DFT results

Q: What does r2SCAN meta-GGA give for the (101) surface of Zr2Rh (I4/mcm) (10.5 Å film)?
A: The DOS near E_F (about ±0.2 eV) is 1.205 states/eV per atom.

Q: What does DFT (PBEsol) give for a (001) surface slab of RhCo (about 8 Å thick ({10-11} on the underlying hexagonal axes))?
A: The DOS near E_F (about ±0.2 eV) is 1.454 states/eV per atom, the spin polarisation near the Fermi level is -32.41 % and the maximum local spin moment is 1.920 μ_B.

Q: What does DFT (PBE) give for the (11-20) surface of AuCuSn2 (P-3m1) (4.3 Å film)?
A: The DOS near E_F (about ±0.2 eV) is 0.502 states/eV per atom.

Task: estimate the DFT (PBE) result for CoAl6 (C2/m, #12).
Answer: DOS near E_F (about ±0.2 eV) 0.439 states/eV per atom

Q: What does DFT (PBEsol) give for the (11-20) surface of CoZnTe2 (R3m) (6.2 Å film)?
A: The DOS near E_F (about ±0.2 eV) is 0.890 states/eV per atom, the spin polarisation near the Fermi level is -11.07 % and the maximum local spin moment is 1.595 μ_B.

Task: estimate the DFT (PBEsol) result for the (001) surface plane of cattierite (cobalt disulphide) (8.1 Å film).
Answer: DOS near E_F (about ±0.2 eV) 0.480 states/eV per atom and maximum local spin moment 0.000 μ_B

Task: estimate the DFT (PBEsol) result for the (110) surface of InCo (Pm-3m) (8.7 Å film).
Answer: DOS near E_F (about ±0.2 eV) 1.055 states/eV per atom and spin polarisation near the Fermi level -41.93 %

Q: What does rSCAN give for the (110) surface plane of niobium(IV) carbide (F-43m, #216) (8.6 Å film)?
A: The DOS near E_F (about ±0.2 eV) is 0.336 states/eV per atom.

Task: estimate the DFT (PBE) result for the (11-20) surface of Hf2Zr2N3 (R3m) (4.8 Å film).
Answer: DOS near E_F (about ±0.2 eV) 0.720 states/eV per atom

Q: What does DFT-LDA give for a sheet of MoSTe (P3m1) (4 layers) (remark: doubtful)?
A: The DOS near E_F (about ±0.2 eV) is 0.088 states/eV per atom.

Q: What does DFT-LDA give for the (100) surface plane of ZrGa3 (I4/mmm, #139) (5.9 Å film)?
A: The DOS near E_F (about ±0.2 eV) is 0.550 states/eV per atom.

Q: What does PW91 give for the (100) surface plane of TiTaSi4 (Pmma, #51) (7.1 Å film)?
A: The DOS near E_F (about ±0.2 eV) is 0.419 states/eV per atom.